Computed values

## fluorinated (110) facet of rutile-phase TiO<sub>2</sub> bearing 5.2 terminally bonded and 5.2 bridge-bonded fluorine atoms per nm², etch step *TiF + HF(g) → *TiF-F + H (on 1 O) (HF splitting its H-F bond), 1.15 nm^2 surface supercell
transition-state theory on r2SCAN+rVV10 results
remark: not checked against measurements; sensitive to the slab's thickness; the surface is metastable, as it has a lower form
log10 of the gas-surface reaction rate per open site in s⁻¹ at 1 Torr and 25 °C, gas phase as the initial state: -12.1
log10 of the gas-surface reaction rate per open site in s⁻¹ at 1 Torr and 250 °C, gas phase as the initial state: -6.0
log10 of the gas-surface reaction rate per open site in s⁻¹ at 1 Torr and 600 °C, gas phase as the initial state: -2.7
log10 of the rate constant (s⁻¹) from the adsorbed state at 25 °C: -7.0
log10 of the rate constant (s⁻¹) from the adsorbed state at 250 °C: 0.9
log10 of the rate constant (s⁻¹) from the adsorbed state at 600 °C: 5.0